Formula, Symmetry, System, Theory, Remark, Result, expt.
HfTi3O8, C222, "neutral O vacancy (site 1 of 3), 36-atom cell", DFT (PBEsol), "doubtful: the moment doesn't fit the electron count, so bands are partly filled on this k-mesh", total magnetization of the cell 0.505 μ_B; largest local magnetic moment (spin contribution) 0.102 μ_B, -
ThCr2Si2-type SrCo2P2 (101) surface, -, film thickness 7.1 Å, DFT (PBE), -, D(E) averaged from about 0.2 eV below to about 0.2 eV above EF 0.536 states/eV per atom, -
Sc2GaAl2N5, Imm2, -, PET-OMat-S (machine-learned potential), -, bulk modulus B 158 GPa, -
wurtzite MgTe, -, -, PET-MAD-S 1.6 (machine-learned potential), -, enthalpy of formation -1.08 eV/atom, "formation enthalpy = -209.3 kJ/mol (wurtzite, 298 K)"
2H-SiC, -, "neutral C monovacancy (V_C), C-rich chemical potentials, 36 atoms per supercell, biaxial ε∥ = +1.5% in (0001)", DFT (LDA), doubtful: it includes the strain energy of another functional's geometry, defect formation enthalpy ΔHf 4.75 eV, -
cristobalite-like GeSe2, I-42d, "(110) surface, 14.3 Å film", DFT (PBEsol), -, surface formation energy 0.52 J/m2, -
NiAs-type NiBi, -, -, DFT (PBE), -, D(E) averaged from about 0.2 eV below to about 0.2 eV above EF 0.624 states/eV per atom; average vF 6.330 10⁵ m/s, -
InGaSe2, P6_3mc, "free-standing 2D crystal, 1 layer thick", optB88-vdW, doubtful, VBM depth below vacuum 6.26 eV, -
LaCuCoGe2, I-4m2, -, DFT (PBEsol), -, enthalpy of formation -0.56 eV/atom, -
Si3N4, -, "(0001)-oriented slab, about 7 Å thick, with phosphorus in place of the outermost nitrogen", DFT (LDA), -, conduction band minimum below the vacuum level 4.63 eV, -
MgAl2O4, R3m, "N substituting for O (site 2 of 4), 1 in 16", DFT (PBE), -, total magnetization of the cell 0.999 μ_B; largest local magnetic moment (spin contribution) 0.485 μ_B, -
Mg2SSe, P4/mmm, -, DFT (LDA), doubtful: it includes the strain energy of another functional's geometry, enthalpy of formation -1.48 eV/atom, -